Calculations on Hf$_2$N$_2$O in C2/m, #12 (+2% biaxial strain in the (001) plane, other dimensions held) with r²SCAN yield a mean NN distance of 2.132 Å, a shortest center-to-vertex distance in the Hf coordination polyhedron of 2.062 Å and a longest Hf–X distance (X = first-shell neighbor) of 2.431 Å. Calculations on CmO$_2$ in Fm$\bar{3}$m, #225 (-1.5% biaxial strain in the (111) plane, other dimensions held) with GGA-PBEsol yield a mean NN distance of 2.288 Å, a d$_{min}$(Cm–1NN) of 2.288 Å and a maximum distance from Cm to its first-shell neighbors of 2.313 Å. With r²SCAN+D3(BJ), we obtain for TaTi$_4$S$_7$Se$_3$ in P3m1, #156 (on the lattice of TaSn4S7Se3) a mean NN distance of 2.505 Å and a Ti-site bond length averaged over the 6 nearest neighbours of 2.506 Å. With GGA-PBEsol, we obtain for TiVGe in P$\bar{6}$2m, #189 (on the lattice of TiCoGe) a mean NN distance of 2.428 Å and a V-site bond length averaged over the 12 nearest neighbours of 2.639 Å. Calculations on Ti$_5$Pt$_{11}$ in P4mm, #99 (on the lattice of Ti5Al11) with GGA-PBEsol yield a mean NN distance of 2.753 Å and a Pt-site bond length averaged over the 12 nearest neighbours of 2.804 Å. With GGA-PBEsol, we obtain for Mn$_2$Mo$_3$Pt$_2$Ni$_3$ in P4/mmm, #123 (+2% biaxial strain in the (110) plane, other dimensions held) a mean NN distance of 2.618 Å, a shortest center-to-vertex distance in the Mo coordination polyhedron of 2.633 Å and a longest Mo–X distance (X = first-shell neighbor) of 2.802 Å. With GGA-PBEsol, we obtain for TiSiC2 in P63mc (+3.6% shear strain between [0001] and [11-20]) a mean NN distance of 1.911 Å, a shortest center-to-vertex distance in the Ti coordination polyhedron of 1.961 Å and a longest Ti–X distance (X = first-shell neighbor) of 2.103 Å. With r²SCAN, we obtain for VNiSi in Pnma, #62 (+0.75% shear strain between [001] and [100]) a mean NN distance of 2.330 Å, a shortest center-to-vertex distance in the V coordination polyhedron of 2.502 Å and a longest V–X distance (X = first-shell neighbor) of 3.232 Å. Calculations on Mg$_2$Zn$_3$S$_2$Se$_3$ in Imm2, #44 (+2% biaxial strain in the (010) plane, other dimensions held) with HSE yield a mean NN distance of 2.476 Å, a shortest center-to-vertex distance in the Mg coordination polyhedron of 2.480 Å and a longest Mg–X distance (X = first-shell neighbor) of 2.593 Å. Calculations on InSbO4 in Cmmm (on the lattice of BiSbO4) with r²SCAN yield a mean NN distance of 2.099 Å and an In-site bond length averaged over the 6 nearest neighbours of 2.271 Å. Calculations on Pt$_2$CoAl$_2$ in I4/mmm, #139 (on the lattice of Ru2CoAl2) with r²SCAN yield a mean NN distance of 2.509 Å and a Pt-site bond length averaged over the 14 nearest neighbours of 2.763 Å. With r²SCAN+rVV10, we obtain for Sn5Se6 in R-3m (+2% biaxial strain in the (0001) plane, other dimensions held) a mean NN distance of 2.853 Å, a shortest center-to-vertex distance in the Sn coordination polyhedron of 2.793 Å and a longest Sn–X distance (X = first-shell neighbor) of 3.234 Å.